Calculated properties

Calculations on a neutral interstitial B atom in Ca2Au3Zn4Sn (P-4m2) (supercell of 30 atoms) with PBEsol yield a DOS near EF (about ±0.4 eV) of 0.395 states/eV per atom.
With PBEsol, we obtain for Zn substituting for Al (site 4 of 5) in TiCuAl5 (R3m) (1 in 20) a DOS near EF (about ±0.4 eV) of 0.581 states/eV per atom.
Calculations on Na substituting for Ca in SrCaPd4Sn2 (P-6m2) (1 in 4) with PBEsol yield a DOS near EF (about ±0.4 eV) of 0.480 states/eV per atom.
Calculations on CaMg2Au3 (P4/mmm) with HSE06 yield a DOS near EF (about ±0.4 eV) of 0.317 states/eV per atom, a GH of 35.25 GPa, a polycrystalline Young's modulus (Hill) of 90.72 GPa, a second-order elastic constant C11 of 101.2 GPa, a second-order elastic constant C12 of 49.17 GPa and a second-order elastic constant C13 of 53.40 GPa.
Calculations on a Sn substitutional on Nb (12-fold site) in Nb5Se4 (I4/m) (1/15 substitution) with HSE06 yield a DOS near EF (about ±0.4 eV) of 0.435 states/eV per atom.
Calculations on a neutral vacancy on the Pd sublattice in PdCu4 (C2/m) (supercell of 30 atoms) with r2SCAN yield a DOS near EF (about ±0.4 eV) of 0.304 states/eV per atom.
Calculations on Ca2CrPO7 (Cm) with PBEsol yield a DOS near EF (about ±0.4 eV) of 0.232 states/eV per atom, a degree of spin polarisation around EF of 98.00 % and a largest local magnetic moment (spin contribution) of 0.760 μB.
Calculations on a neutral vacancy on the Au sublattice in SrAu3Ag2 (P6/mmm) (supercell of 36 atoms) with r2SCAN+SOC yield a DOS near EF (about ±0.4 eV) of 0.351 states/eV per atom.